Simulation summary

compound  symmetry  system  method  mean CLTE, 300 K to 1800 K (MD, DFT-corrected potential) [×10⁻⁶ K⁻¹]
YScO₂  R3̄m, no. 166  temperature: 1800  PET-MAD corrected by r2SCAN, by classical dynamics  13.7